DFT results

Compound	Space group	System	Functional	Lattice contribution to the c-axis thermal conductivity at 300 K from Boltzmann transport theory at the r2SCAN level [W/m-K]
Ca<sub>2</sub>LaTaO<sub>6</sub>	#4	temperature: 300	DFT (r2SCAN)	2.00
MgBe<sub>2</sub>S<sub>3</sub>	#119	temperature: 300, grain: 20	DFT (r2SCAN)	22.01
SmYbHf<sub>2</sub>Si<sub>8</sub>C<sub>3</sub>N<sub>11</sub>	#1	temperature: 300	DFT (r2SCAN)	1.86
PbThMo<sub>10</sub>Re<sub>2</sub>Se<sub>6</sub>S<sub>10</sub>	#2	temperature: 300	DFT (r2SCAN)	0.58